Calculated properties

When the reaction Zr* + 4 CF3COOH(g) → Zr vacancy holding 4 H + Zr(CF3COO)4(g) at a top Zr atom (originally bonded to 6 O) on clean monoclinic ZrO2(-111) surface (surface unit cell of 1.33 nm²) is calculated with HSE06-D3(BJ)//r²SCAN+rVV10 (remark: r2SCAN+rVV10 missed its lab check on which materials etch), the overall reaction energy per atom removed is -1.16 eV.
We ran HSE06-D3(BJ)//r²SCAN+rVV10 on the reaction Sn* + 4 F* + 4 H2(g) → Sn vacancy + SnH4(g) + 4 HF(g) at a top Sn atom (originally bonded to 6 F) on SnF4(001) (1.65 nm² cell) (remark: r2SCAN+rVV10 missed its lab check on which materials etch) and found that its overall reaction energy per atom removed is 4.85 eV.